First-principles data

r2SCAN+rVV10 gives HNEt2 adsorbed on Si(100)-(2×1), with one Cl on each dimer atom (coverage 0.85 × 10¹⁴ cm⁻², molecular state) a surface preparation energy (distortion to the adsorption geometry) of 0.01 eV, an adsorbate contribution to the deformation energy of 0.00 eV, an interaction energy between the deformed adsorbate and the deformed surface of -0.37 eV and an E_c^nl contribution to E_ads of -0.24 eV. r2SCAN+rVV10 gives acetylacetone (enol) adsorbed on amorphous SiO2 with 2.1 OSiMe3 and 2.1 OH per nm² (coverage 0.69 × 10¹⁴ cm⁻², molecular state) (remark: one small patch, and a learned potential made the glass; the surface is metastable, as it has a lower form; at best metastable, as a reacted form is lower in r2SCAN+rVV10) a surface preparation energy (distortion to the adsorption geometry) of 0.21 eV, an adsorbate contribution to the deformation energy of 0.02 eV, an interaction energy between the deformed adsorbate and the deformed surface of -0.97 eV and an E_c^nl contribution to E_ads of -0.38 eV. r2SCAN+rVV10 predicts that PH3 on fluorinated α-Al2O3(0001) with 15.3 bridging F/nm² (coverage 0.73 × 10¹⁴ cm⁻², molecular state) has a surface preparation energy (distortion to the adsorption geometry) of 0.00 eV, an adsorbate contribution to the deformation energy of 0.00 eV, an interaction energy between the deformed adsorbate and the deformed surface of -0.15 eV, an E_c^nl contribution to E_ads of -0.11 eV, a zero-point energy change upon adsorption (ΔZPE) of 0.03 eV and a highest normal-mode wavenumber of the adsorbate in the harmonic approximation of 2402 cm^-1. r2SCAN+rVV10 gives AlMe3 adsorbed on β-Si3N4(0001) with 6.0 NH2 and 6.0 NH per nm² (coverage 0.67 × 10¹⁴ cm⁻², molecular state) a surface preparation energy (distortion to the adsorption geometry) of 0.38 eV, an adsorbate contribution to the deformation energy of 0.42 eV, an interaction energy between the deformed adsorbate and the deformed surface of -2.28 eV and an E_c^nl contribution to E_ads of -0.31 eV. r2SCAN+rVV10 gives HNMe2 adsorbed on fluorinated wurtzite ZnO(10-10), with 11.9 F per nm² (coverage 0.75 × 10¹⁴ cm⁻², molecular state) (remark: the surface is metastable, as it has a lower form; a bond of the surface opens) a surface preparation energy (distortion to the adsorption geometry) of 0.90 eV, an adsorbate contribution to the deformation energy of 0.04 eV, an interaction energy between the deformed adsorbate and the deformed surface of -2.49 eV and an E_c^nl contribution to E_ads of -0.18 eV. r2SCAN+rVV10 gives the SiHCl3 adsorption complex on fully NH-terminated TiN(111), the NH sitting in the following N layer positions (coverage 1.08 × 10¹⁴ cm⁻², molecular state) (remark: an idealized termination) a surface preparation energy (distortion to the adsorption geometry) of 0.00 eV, an adsorbate contribution to the deformation energy of 0.00 eV, an interaction energy between the deformed adsorbate and the deformed surface of -0.39 eV, an E_c^nl contribution to E_ads of -0.31 eV, a zero-point energy change upon adsorption (ΔZPE) of 0.01 eV and a highest normal-mode wavenumber of the adsorbate in the harmonic approximation of 2297 cm^-1. r2SCAN+rVV10 gives HfCl4 adsorbed on Cu(100), with half a layer of Cl in fourfold hollows (c(2×2)) (coverage 0.99 per nm², intact) a surface preparation energy (distortion to the adsorption geometry) of 0.00 eV, an adsorbate contribution to the deformation energy of 0.02 eV, an interaction energy between the deformed adsorbate and the deformed surface of -0.46 eV, an E_c^nl contribution to E_ads of -0.35 eV, a zero-point energy change upon adsorption (ΔZPE) of 0.01 eV and a highest normal-mode wavenumber of the adsorbate in the harmonic approximation of 397 cm^-1. r2SCAN+rVV10 gives atomic F adsorbed on aminated monoclinic HfO2(001), with 3.8 bridging NH2 and 3.8 bridging OH per nm² (coverage 0.95 per nm²) (remark: the surface is metastable, as it has a lower form; a bond of the surface opens) a surface preparation energy (distortion to the adsorption geometry) of 3.17 eV, an interaction energy between the deformed adsorbate and the deformed surface of -6.48 eV, an E_c^nl contribution to E_ads of -0.08 eV, a zero-point energy change upon adsorption (ΔZPE) of 0.06 eV and a highest normal-mode wavenumber of the adsorbate in the harmonic approximation of 401 cm^-1. r2SCAN+rVV10 predicts that hexafluoroacetylacetone (enol) adsorbed on Ru(0001), with a full layer of H in fcc hollows (coverage 0.99 per nm², intact) has a surface preparation energy (distortion to the adsorption geometry) of 0.00 eV, an adsorbate contribution to the deformation energy of 0.03 eV, an interaction energy between the deformed adsorbate and the deformed surface of -0.69 eV and an E_c^nl contribution to E_ads of -0.56 eV. r2SCAN+rVV10 gives C2H6 adsorbed on fluorinated monoclinic ZrO2(-111), with 18.0 F per nm² (coverage 0.75 per nm², intact) (remark: the surface is metastable, as it has a lower form) a surface preparation energy (distortion to the adsorption geometry) of 0.02 eV, an adsorbate contribution to the deformation energy of 0.01 eV, an interaction energy between the deformed adsorbate and the deformed surface of -0.30 eV and an E_c^nl contribution to E_ads of -0.19 eV. r2SCAN+rVV10 predicts that AlCl3 adsorbed on Mo(110)-(2×1)-O with 0.5 ML O in threefold hollows (coverage 0.89 × 10¹⁴ cm⁻², molecular state) (remark: at best metastable, as a reacted form is lower in r2SCAN+rVV10) has a surface preparation energy (distortion to the adsorption geometry) of 0.53 eV, an adsorbate contribution to the deformation energy of 1.01 eV, an interaction energy between the deformed adsorbate and the deformed surface of -3.76 eV, an E_c^nl contribution to E_ads of -0.51 eV, a zero-point energy change upon adsorption (ΔZPE) of 0.03 eV and a highest normal-mode wavenumber of the adsorbate in the harmonic approximation of 729 cm^-1. r2SCAN+rVV10 gives HF adsorbed on diamond(100)-(2×1), with one H on each dimer atom (coverage 0.99 per nm², intact) a surface preparation energy (distortion to the adsorption geometry) of 0.01 eV, an adsorbate contribution to the deformation energy of 0.01 eV, an interaction energy between the deformed adsorbate and the deformed surface of -0.16 eV, an E_c^nl contribution to E_ads of -0.06 eV, a zero-point energy change upon adsorption (ΔZPE) of 0.02 eV and a highest normal-mode wavenumber of the adsorbate in the harmonic approximation of 3968 cm^-1. r2SCAN+rVV10 predicts that adsorbed SiH4 on amorphous InGaZnO4 at an OH coverage of 6.9 groups per nm² (coverage 0.86 × 10¹⁴ cm⁻², molecular state) (remark: one small patch, and a learned potential made the glass; the surface is metastable, as it has a lower form) has a surface preparation energy (distortion to the adsorption geometry) of 0.01 eV, an adsorbate contribution to the deformation energy of 0.01 eV, an interaction energy between the deformed adsorbate and the deformed surface of -0.39 eV, an E_c^nl contribution to E_ads of -0.18 eV, a zero-point energy change upon adsorption (ΔZPE) of 0.04 eV and a highest normal-mode wavenumber of the adsorbate in the harmonic approximation of 2291 cm^-1. r2SCAN+rVV10 predicts that InCl3 on unpassivated CoSi2(111), Si-Co-Si trilayer-terminated (coverage 0.91 × 10¹⁴ cm⁻², molecular state) (remark: at best metastable, as a reacted form is lower in r2SCAN+rVV10) has a surface preparation energy (distortion to the adsorption geometry) of 0.19 eV, an adsorbate contribution to the deformation energy of 2.40 eV, an interaction energy between the deformed adsorbate and the deformed surface of -5.27 eV, an E_c^nl contribution to E_ads of -0.48 eV, a zero-point energy change upon adsorption (ΔZPE) of 0.02 eV and a highest normal-mode wavenumber of the adsorbate in the harmonic approximation of 403 cm^-1. r2SCAN+rVV10 predicts that Si2Cl6 on clean anatase TiO2(101) (coverage 0.86 × 10¹⁴ cm⁻², molecular state) (remark: at best metastable, as a reacted form is lower in r2SCAN+rVV10) has a surface preparation energy (distortion to the adsorption geometry) of 0.05 eV, an adsorbate contribution to the deformation energy of 0.19 eV, an interaction energy between the deformed adsorbate and the deformed surface of -1.08 eV and an E_c^nl contribution to E_ads of -0.57 eV.